{"compound": "Al4Co2Fe", "space_group": "No. 107", "method": "DFT-r2SCAN", "density of states within about 0.2 eV of the Fermi level [states/eV per atom]": 0.393, "spin polarisation near the Fermi level [%]": -12.43, "shear modulus (Hill average) [GPa]": 43.48, "Young's modulus (Hill average) [GPa]": 117.0, "largest spin moment on one atom [μB]": 2.692, "Poisson's ratio (Hill average)": 0.346}
{"compound": "SnTi2", "space_group": "No. 194", "system": "+2.4% biaxial strain in the (10-10) plane, other dimensions held", "method": "DFT (LDA)", "density of states within about 0.2 eV of the Fermi level [states/eV per atom]": 0.653, "energy relative to the unstrained cell [meV/atom]": 17.93, "mean in-plane stress, positive in tension [GPa]": 6.427}
{"compound": "Fe5Mn2Pd", "space_group": "No. 44", "method": "HISS", "remark": "not the ground state; doubtful: the run may have ended in a false, metastable or unconverged electronic or spin state", "density of states within about 0.2 eV of the Fermi level [states/eV per atom]": 0.362, "spin polarisation near the Fermi level [%]": -43.81, "largest spin moment on one atom [μB]": 3.219}
{"compound": "2H-NbSe2", "space_group": "P63/mmc", "system": "+2% uniaxial strain along [11-20]", "method": "r2SCAN+D3(BJ)", "density of states within about 0.2 eV of the Fermi level [states/eV per atom]": 0.939, "energy relative to the unstrained cell [meV/atom]": 3.320, "uniaxial stress, positive in tension [GPa]": 2.401}
{"compound": "CuNi2In2", "space_group": "P-3m1", "method": "v2-sregTM", "density of states within about 0.2 eV of the Fermi level [states/eV per atom]": 0.580}
{"compound": "AgBiCoIn", "space_group": "No. 31", "method": "TM", "density of states within about 0.2 eV of the Fermi level [states/eV per atom]": 0.576}
{"compound": "AgNiS2", "space_group": "No. 194", "system": "+1.5% biaxial strain in the (0001) plane", "method": "MS2", "density of states within about 0.2 eV of the Fermi level [states/eV per atom]": 0.652}
{"compound": "AlCo2Cu4", "space_group": "No. 12", "system": "-1% biaxial strain in the (001) plane", "method": "GAM", "density of states within about 0.2 eV of the Fermi level [states/eV per atom]": 0.757, "spin polarisation near the Fermi level [%]": -58.27, "largest spin moment on one atom [μB]": 1.476}
{"compound": "VCu8", "space_group": "I4/mmm", "method": "DFT (LDA)", "density of states within about 0.2 eV of the Fermi level [states/eV per atom]": 0.718, "spin polarisation near the Fermi level [%]": 37.68, "largest spin moment on one atom [μB]": 1.876}
{"compound": "Nb5W2", "space_group": "No. 166", "method": "r2SCAN+D3(BJ)-ATM+SOC", "density of states within about 0.2 eV of the Fermi level [states/eV per atom]": 0.995}
{"compound": "AlCuW", "space_group": "No. 74", "method": "DFT (LDA)", "density of states within about 0.2 eV of the Fermi level [states/eV per atom]": 0.306}
{"compound": "Ga5RhU", "space_group": "No. 123", "system": "+2.4% uniaxial strain along [100], other dimensions held", "method": "DFT-r2SCAN", "density of states within about 0.2 eV of the Fermi level [states/eV per atom]": 0.497, "energy relative to the unstrained cell [meV/atom]": 6.901, "uniaxial stress, positive in tension [GPa]": 5.077}